Calculated properties

When PrNiB4 in I4/mmm is calculated with DFT-r2SCAN, the bulk elastic modulus is 188 GPa.